- Ta2MoMn (P4/mmm, #123), Zr replacing Ta, sublattice concentration 1/16: DFT-PBEsol substitutional energy 0.43 eV
- HgAl2SeTe3 (P1, #1), S replacing Se, sublattice concentration 1/5: PET-OMat-S+D3(BJ) (machine-learned potential) substitutional energy -0.37 eV
- NiAl8 (I4/mmm), Sn substituting for Al (next to 11 Al and 1 Ni), 1 in 24: hybrid DFT (HSE06) (remark: doubtful) substitutional energy 0.87 eV
- Ag3PS4 (Pmn21), Mg substituting for P, 1 in 4: BEEF-vdW (remark: doubtful: it includes the strain energy of another functional's geometry) substitutional energy 0.72 eV
- HfTaNb2C4 (R3m, #160), P replacing C (next to 3 Hf and 3 Nb), sublattice concentration 1/16: DFT (r2SCAN) substitutional energy 1.34 eV
- HfRh4Zn2Al (P4/mmm, #123), Pt replacing Rh, sublattice concentration 1/16: SevenNet-l3i5 (machine-learned potential) substitutional energy -0.15 eV
- hexagonal pentatitanium trisilicide, Ru replacing Ti (15-fold site), sublattice concentration 1/20: DFT-PBEsol substitutional energy 0.64 eV
- W3ReSSe7 (P1, #1), Sc replacing W (next to 2 S and 4 Se), sublattice concentration 1/6: PET-OMAD-S (machine-learned potential) (remark: doubtful: it includes the strain energy of another functional's geometry) substitutional energy -0.77 eV
- Ga7As5Sb2 (Cm, #8), Te replacing Sb (site 1 of 2), sublattice concentration 1/6: SG4 (remark: doubtful) substitutional energy 0.12 eV
- rock-salt InSe (Fm-3m), Na substituting for In, 1 in 16: DFT (LDA) (remark: doubtful: it includes the strain energy of another functional's geometry) substitutional energy -1.40 eV
- Ag3SnSe3 (R-3, #148), Ge replacing Sn, sublattice concentration 1/4: DFT-PBEsol substitutional energy 0.60 eV
- Ag2HgSiSe3Te (Cm, #8), Br replacing Se (site 2 of 2), sublattice concentration 1/12: optPBE-vdW (remark: doubtful: it includes the strain energy of another functional's geometry) substitutional energy -0.29 eV
- fluorite-type PtSn2 (Fm-3m), Ga substituting for Pt, 1 in 8: PET-OMat-S (machine-learned potential) substitutional energy 1.71 eV
- Ti5Si2Bi (Fmmm, #69), Al replacing Si, sublattice concentration 1/8: DFT (LDA) (remark: doubtful: it includes the strain energy of another functional's geometry) substitutional energy 1.57 eV
- La3Pt4Ga4 (C2/m, #12), Au replacing Pt (6-fold site), sublattice concentration 1/12: DFT (r2SCAN) substitutional energy 0.98 eV
- YSI, Cl replacing S in a sheet, sublattice concentration 1/12: r2SCAN+D3(BJ)-ATM+SOC (remark: doubtful: it includes the strain energy of another functional's geometry) substitutional energy 1.08 eV
- CrMnAs (P4/nmm), Mg substituting for Mn, 1 in 8: DFT-PBEsol substitutional energy 0.08 eV
- Ta4NbC4 (I4/m, #87), S replacing C, sublattice concentration 1/16: r2SCAN+rVV10 substitutional energy 1.53 eV
- Mg2Sc2Au3Zn (P-4m2, #115), Pb replacing Mg, sublattice concentration 1/8: hybrid DFT (HSE06) (remark: doubtful: it includes the strain energy of another functional's geometry) substitutional energy 0.76 eV
- AuTlSb (Pna21, #33), In replacing Tl (site 2 of 2), sublattice concentration 1/8: r2SCAN+SOC (remark: doubtful: it includes the strain energy of another functional's geometry) substitutional energy -0.18 eV
- Zr2WTi2C5 (R-3m, #166), B replacing C (next to 6 Ti), sublattice concentration 1/20: DFT-PBEsol substitutional energy 0.92 eV
- cubic zinc selenide, Ge replacing Se, sublattice concentration 1/16: DFT (r2SCAN) substitutional energy 4.16 eV
- GeSi5 (P-6m2, #187), Ga replacing Si (site 2 of 5), sublattice concentration 1/40: MACE-MPA-0 (machine-learned potential) substitutional energy 0.22 eV
- coesite (silica), Zn replacing Si (site 1 of 2), sublattice concentration 1/8: optPBE-vdW substitutional energy 8.60 eV